Simulation summary

At the HSEsol level, CaNb2O6 (Pbcn) (remark: of the electrons alone, at long wavelengths) shows an index of refraction of 2.04 and a refractive index anisotropy (Δn) of 0.0981. In the lab, CaNb2O6 (Pbcn) shows a refractive index of 2.07 (fersmite, single crystal, least principal value).
According to LDA, Be2SiO4 (R-3) (remark: of the electrons alone, at long wavelengths) has an index of refraction of 1.70 and a refractive index anisotropy (Δn) of 0.0140. In experiments on Be2SiO4 (R-3), the refractive index is 1.654 (phenacite, at 589 nm, single listed index) and the size of the birefringence is 0.016 (phenakite, single crystal, at 589 nm).
According to r²SCAN, LiMgVO4 (Cmcm) (on the r2SCAN+D4 structure) (remark: of the electrons alone, at long wavelengths) has an index of refraction of 1.85 and a refractive index anisotropy (Δn) of 0.0213.
According to PBE0, Bi2Mo2O9 (No. 14) (remark: of the electrons alone, at long wavelengths) has an index of refraction of 2.11 and a refractive index anisotropy (Δn) of 0.0319.
According to LDA, wurtzite CdS (remark: of the electrons alone, at long wavelengths) has an index of refraction of 2.54 and a refractive index anisotropy (Δn) of 0.0175. Experimentally, CdS (P63mc) has a refractive index of 2.6 (at 530 nm) and a size of the birefringence of 0.018 (single crystal, at 650 nm).
According to GGA-PBEsol, NbSbO4 (Pna21) (remark: of the electrons alone, at long wavelengths) has an index of refraction of 2.52 and a refractive index anisotropy (Δn) of 0.0662. Experiment gives it a refractive index of 2.42 (stibiocolumbite, at 589 nm, least principal value).
According to r2SCAN+U with independent particles and HSE06's gap, at long wavelengths, Gd2CuO4 (No. 139) (based on the r²SCAN + U crystal structure) has an index of refraction of 2.17 and a refractive index anisotropy (Δn) of 0.270.
At the r2SCANh level, scheelite-type BaMoO4 (No. 88) (remark: of the electrons alone, at long wavelengths) shows an index of refraction of 1.81 and a refractive index anisotropy (Δn) of 0.00656.